First-principles data

Formula	Space group	Functional	Permittivity at 633 nm (ε1)	Permittivity at 633 nm (ε2)
Ca$_2$Pt$_3$AlSi$_4$	P-4m2	r²SCAN	-6.2	12
Sc$_2$Ni$_2$Zn$_3$	C2/m	r²SCAN	-3.2	16